First-principles data

DFT (r2SCAN) predicts that Cr at the Σ7 (321)[$\bar{1}$11] STGB of bcc Mo (solute swapped for a Mo atom 2.9 Å from the plane of the boundary, one per 0.93 nm² of boundary area) (remark: this method missed its lab check) has a segregation energy from a substitutional site in bulk Mo (negative if bound) of -0.08 eV.